We ran LDA on the neutral V_Na defect in B1 sodium fluoride (32-atom cell) and found that its net spin moment of the cell is 0.999 μB and its largest spin moment on one atom is 0.068 μB. We ran PBEsol on the neutral V_Si defect in SiGe2N4 (space group P2_1/m, no. 11) (28-atom cell) (remark: doubtful) and found that its net spin moment of the cell is 4 μB. When the P_O defect (next to 2 Al and 2 Lu) in LuAP (LuAlO3) (space group R32, no. 155) (16.7% P) is calculated with PBE+D3(BJ), the net spin moment of the cell is 1 μB and the largest spin moment on one atom is 0.782 μB. When the neutral V_O defect in MgPbO2 (space group P4mm, no. 99) (32-atom cell) is calculated with LDA, the net spin moment of the cell is 0.073 μB and the largest spin moment on one atom is 0.005 μB. We ran PBE on the In_Si defect (site 4 of 10) in GeSi5 (space group P3m1, no. 156) (2.5% In) (remark: doubtful: the moment doesn't fit the electron count, so bands are partly filled on this k-mesh) and found that its net spin moment of the cell is 0.556 μB and its largest spin moment on one atom is 0.037 μB. When the As_Se defect (site 3 of 3) in W2Se3Te (space group P3m1, no. 156) (16.7% As) is calculated with HSEsol (remark: doubtful), the net spin moment of the cell is 0.040 μB and the largest spin moment on one atom is 0.032 μB. When Cl substituting for Se (site 1 of 3) in Mg6S2Se3Te (space group P3m1) (1 in 12) is calculated with r2SCAN (remark: doubtful: the moment doesn't fit the electron count, so bands are partly filled on this k-mesh), the net spin moment of the cell is 0.556 μB and the largest spin moment on one atom is 0.018 μB. When a neutral Sc vacancy (site 1 of 3) in Sc5In2N7 (space group C2/m) (28-atom cell) is calculated with PBEsol (remark: doubtful), the net spin moment of the cell is 0.031 μB and the largest spin moment on one atom is 0.003 μB. We ran PBE+D3(BJ) on the neutral V_N defect (next to 1 Ge and 2 Si) in Ge3Si3N8 (space group R3, no. 146) (28-atom cell) and found that its net spin moment of the cell is 1 μB and its largest spin moment on one atom is 0.375 μB. We ran WC on the neutral V_Ge defect in zinc-blende SiGe (32-atom cell) (remark: doubtful: the moment doesn't fit the electron count, so bands are partly filled on this k-mesh) and found that its net spin moment of the cell is 0.649 μB and its largest spin moment on one atom is 0.094 μB. We ran PBE+D3(BJ) on the C_N defect (site 3 of 4) in alpha-silicon nitride (space group P31c, no. 159) (1 in 16) and found that its net spin moment of the cell is 1 μB and its largest spin moment on one atom is 0.364 μB. When a neutral Zn vacancy (site 4 of 5) in CaZn5O6 (space group P3m1) (36-atom cell) is calculated with PBEsol (remark: doubtful: the moment doesn't fit the electron count, so bands are partly filled on this k-mesh), the net spin moment of the cell is 1.216 μB and the largest spin moment on one atom is 0.240 μB. We ran LDA on the Sn_Ga defect in InGaAl2O6 (space group R3, no. 146) (1 in 4) (remark: doubtful) and found that its net spin moment of the cell is 0.377 μB and its largest spin moment on one atom is 0.083 μB. We ran LDA on the As_Se defect in MoSeTe (space group P-6m2, no. 187) (1 in 8) (remark: doubtful) and found that its net spin moment of the cell is 0.000 μB and its largest spin moment on one atom is 0.000 μB. We ran r2SCAN+D3(BJ)-ATM on a neutral I interstitial in CsIO3 (space group R3m) (35-atom cell) and found that its net spin moment of the cell is 1 μB and its largest spin moment on one atom is 0.352 μB. We ran rSCAN on the neutral V_Al defect (5-fold site) in AlBN2 (space group Cm, no. 8) (under -0.5% of biaxial strain in the (001) plane (on the ordered crystal's own axes), 32-atom cell) and found that its net spin moment of the cell is 1 μB and its largest spin moment on one atom is 0.467 μB.